Simulation summary

* zinc-blende indium phosphide [F4̄3m, #216], Ni incorporated on the In sublattice: r2SCAN+rVV10 with HSE06 band edges (remark: this method missed its lab check on levels) zero phonon line (electron capture at charge 0) 0.81 eV, relaxation energy (electron capture at charge 0) 0.20 eV, mean phonon energy (electron capture at charge 0) 26 meV, lower bound on the Huang Rhys factor (electron capture at charge 0) 7.7, classical barrier to nonradiative capture (electron capture at charge 0) 0.45 eV, emission width at 300 K (electron capture at charge 0) 0.25 eV